{"compound": "Ca2Bi", "space_group": "I4/mmm, no. 139", "method": "PET-OMAD-S (machine-learned potential)", "elastic modulus C44 [GPa]": 20.40, "Hill-averaged Poisson ratio": 0.204, "polycrystalline P-wave velocity [km s⁻¹]": 3.572, "polycrystalline shear wave velocity [km s⁻¹]": 2.179, "Debye characteristic temperature from elastic data [K]": 225.7}